Computed values

When the Σ7 (321)[-111] symmetric tilt grain boundary in bcc Ta is calculated with DFT-r2SCAN, the d$_{min}$(Ta-Ta) is 2.64 angstrom.